formula, case, theory, remark, length of the breaking C-H bond in the transition state [Å], magnitude of the TS imaginary frequency with the slab atoms held fixed [cm⁻¹], total net Bader charge of the adsorbed species in the TS geometry [e], ZPE difference between transition state and initial state [eV]
the reaction Rh(acac)(cod)* → Rh(CH3C(O)CHC(CH2)O)(cod)* + H* on Rh(211) precovered with 7.9 O per nm², "1.78 nm² cell, acac: acetylacetonate, cod: 1,5-cyclooctadiene", rev-vdW-DF2, -, 1.57, 931, 0.53, -0.15
CH3CH2I(ads) → CH2CH2I(ads) + H(ads) on MeCp-covered Ir(111) (1.9 MeCp/nm²), slab area 1.61 × 10⁻¹⁴ cm² per cell, rev-vdW-DF2, further bonds break past the saddle, 1.19, 94, 0.08, -0.12
cleavage of CH4* into CH3* and H* on Ru(10-15) with 7.4 CH3 per nm² preadsorbed, slab area 1.35 × 10⁻¹⁴ cm² per cell, rev-vdW-DF2, -, 1.55, 948, -0.20, -0.13